crystal; symmetry; experiment; theory; remark; ΔH_f [eV per atom]
rhombohedral CGeSn2; R3m; -; LAK; doubtful: it includes the strain energy of another functional's geometry; 0.68
trigonal CaMg5P4; P-3m1; -; HSE06; -; -0.91
Ti4AuAg; P4/mmm; -; PBEsol; -; -0.23
rhombohedral Al3Hf2Mo; R-3m; -; rMS-RPBEl; -; -0.39
tetragonal Ir2RuW; P4/mmm; -; vdW-DF-cx; -; -0.27
monoclinic magnesium pyrovanadate (Mg2V2O7); C2/m; Mg2V2O7 (phase not stated): formation enthalpy -2836 kJ/mol (298 K); BLYP; doubtful: it includes the strain energy of another functional's geometry; -2.73
monoclinic Al2GaIn3N6; C2/m; -; HSE06; -; -0.20
orthorhombic CHf3N3Ti; Pmmm; -; MS0; -; -1.59
cubic Pd7Ti; Fm-3m; -; SCAN+rVV10; doubtful: it includes the strain energy of another functional's geometry; -0.34
hexagonal B4MoY; P6/mmm; -; PET-OMat-S (machine-learned potential); -; -0.50
monoclinic As4Ba2Mg2Sr; C2/m; -; r2SCAN; -; -1.21
cubic AlMgPd2; Fm-3m; -; HSE06; doubtful: it includes the strain energy of another functional's geometry; -0.98